Calculated properties

* Si (001) with a W overlayer: r²SCAN interface energy 1.58 J m⁻²
* MgS1−xTex (x = 0.25)/InP heterojunction, coherently strained to (110)-oriented InP: HSE06 with spin–orbit coupling VBM of MgS0.75Te0.25 relative to InP -0.848 eV, calculated energy gap of MgS0.75Te0.25 3.026 eV, calculated energy gap of InP 1.384 eV